Simulation summary

[r²SCANh] NiThS2 [P21/c]: volume per atom = 18.9 Å³ per atom
[r²SCAN] YRuSi2 (010) surface [Cmcm]: surface energy σ = 1.38 J m-2
[HSE06] Ba7Cu8AuSi16O48 [P1]: computed band gap = 2.44 eV
[r²SCAN] ordered Rb0.5Na0.5YO2 [P6_3mc]: net magnetization = 0.00 μB/atom
[r²SCANh] Rb7Ce4GdS12 [P2/m]: computed band gap = 0.96 eV
[r²SCAN+rVV10] Ni3B [Pnma], (001) surface, no spin: work function φ = 5.14 eV
[r²SCAN+rVV10] Be8BCl3F16 [P2]: self-trapping energy E_ST of a hole = 0.66 eV, hole polaron level depth (ε_pol − E_VBM) = 2.06 eV
[r²SCAN] Zr2CO (10-17) surface [R-3m]: surface energy σ = 1.75 J m-2